Simulation summary

Within r²SCAN, a Mg atom occupying a Si lattice site paired with a P atom occupying a C lattice site in 4H-CSi (space group P6$_3$mc) (on the quasi-cubic site of C and the quasi-cubic site of Si, net spin 2 μB at charge +1 and 1 μB at charge 0) (remark: the spin is unsure; such values missed their lab check) is found to have a structural relaxation energy of the q = +1 state from the atomic positions of the q = 0 state of 0.21 eV, a S (q = +1, from the q = 0 geometry) of 3.2, an effective vibrational energy ħΩ of the charge +1 state along the +1/0 configuration coordinate of 49 meV, a structural relaxation energy of the q = 0 state from the atomic positions of the q = +1 state of 0.25 eV, a S (q = 0, from the q = +1 geometry) of 3.8 and an effective vibrational energy ħΩ of the charge 0 state along the +1/0 configuration coordinate of 53 meV.